Task: estimate the MACE-MPA-0 (machine-learned potential) result for Sr2PtPd3 (R-3m).
Answer: G_VRH 37.48 GPa, polycrystalline Young's modulus (Hill) 96.49 GPa, second-order elastic constant C11 125.2 GPa, second-order elastic constant C12 49.18 GPa, second-order elastic constant C13 47.20 GPa and second-order elastic constant C33 144.0 GPa

Task: estimate the DFT-PBEsol result for WCoRu (Imm2).
Answer: Poisson's ratio (Voigt–Reuss–Hill average) 0.325, isotropic aggregate V_P 5.486 km/s, shear sound speed (polycrystalline) 2.795 km/s and elastic Debye temperature θ_D 395.1 K

Task: estimate the CAM-B3LYP result for Hf2PtNiGe2 (R3m) (cell parameters taken from Ti2PtNiGe2).
Answer: lowest q = 0 optical phonon frequency ν_opt (minus sign if imaginary) 102.7 cm⁻¹

Q: What does DFT-r2SCAN give for 2H-BaNiO3 (P63/mmc) ((10-10)-plane biaxial strain: -1.5%) (remark: without LO-TO splitting)?
A: The ω_max(Γ) is 666 cm⁻¹.